Simulation summary

InN (indium nitride), vanadium substitutional on In
functional: DD-RSH-CAM
nearest-neighbour V–N distance, charge state +2: 1.82 angstrom
off-centre displacement of the V atom at charge +2: 0.01 angstrom